Simulation summary

r2SCAN gives chlorine at the carbon position in 4H-silicon carbide (2b site, CN = 4 (Si), d_avg = 1.88 Å) a unpaired electrons (charge +3) of 0.0 and a unpaired electrons (charge +2) of 1.
r2SCAN predicts that copper at the zirconium position in ordered Hf0.5Zr0.5O2 (P2_1, monoclinic) (ordered alloy) (remark: the spin is unsure) has a unpaired electrons (charge +3) of 0.0, a unpaired electrons (charge +2) of 1, a unpaired electrons (charge +1) of 2, a unpaired electrons (charge -1) of 2, a unpaired electrons (charge -2) of 1 and a unpaired electrons (charge -3) of 0.0.
r2SCAN gives a nitrogen interstitial in polar orthorhombic zirconium dioxide (remark: the spin is unsure; a lower state may be missing) a unpaired electrons (charge +3) of 0.0, a unpaired electrons (charge +1) of 0.0, a unpaired electrons (charge 0) of 1, a unpaired electrons (charge -1) of 0.0, a unpaired electrons (charge -3) of 0.0 and a local moment on the N atom (charge 0, in its PAW sphere) of 0.44 μB.
r2SCAN predicts that gallium at the germanium position in rutile germania has a unpaired electrons (charge 0) of 1 and a unpaired electrons (charge -1) of 0.0.
r2SCAN gives a silicon interstitial in ordered In0.125Al0.875N (Cm, monoclinic) (ordered alloy) (remark: the spin is unsure; a lower state may be missing) a unpaired electrons (charge +2) of 0.0, a unpaired electrons (charge -1) of 1, a unpaired electrons (charge -2) of 0.0 and a local moment on the Si atom (charge -1, in its PAW sphere) of 0.18 μB.
r2SCAN predicts that Al on Si's site in beta-Si3N4 (P63/m) has a unpaired electrons (charge 0) of 1, a unpaired electrons (charge -1) of 0.0 and a local moment on the Al atom (charge 0, in its PAW sphere) of -0.01 μB.
r2SCAN+rVV10 gives germanium at the sulfur position in 2H-tungsten disulfide (remark: the spin is unsure) a unpaired electrons (charge 0) of 2, a unpaired electrons (charge -1) of 1, a unpaired electrons (charge -2) of 0.0, a local moment on the Ge atom (charge 0, in its PAW sphere) of 0.40 μB and a local moment on the Ge atom (charge -1, in its PAW sphere) of 0.27 μB.